DFT results

[r²SCAN+rVV10] Sn2Nb2O5 (#2): volume = 17 Å³ per atom
[r2SCAN meta-GGA] Sr2LaO3 (#187): volume = 17 Å³ per atom